compound, space group, theory, formation energy [eV/atom]
TiTe3, P21/m, r²SCAN+D3(BJ)-ATM, -0.59
LaCo2Ag, P4/mmm, MACE-MPA-0 (machine-learned potential), 0.25
LaPt4Al3, R-3m, SG4, -1.05
HgBiP, "P3m1, No. 156", DFT-LDA, 0.11